Simulation summary

According to r2SCAN+rVV10, Ir3 cluster on Ta(110) (energetically preferred 3D or upright adsorption geometry) has a r_min(Ir-Ir) within the cluster of 2.39 angstrom, a d_min(Ta_surf) of 2.43 angstrom, a net Bader charge of the cluster of -2.55 e, a cluster-projected net spin moment, Hirshfeld scheme of 0.6 Bohr magnetons and an energy to detach the cluster from the support with its shape held frozen (positive if bound) of 13.59 eV.

At the r2SCAN+rVV10//rev-vdW-DF2 level, Ir3Si5 (P21/c, monoclinic) shows an enthalpy of formation at 298 K (harmonic approximation) of -0.658 eV per atom.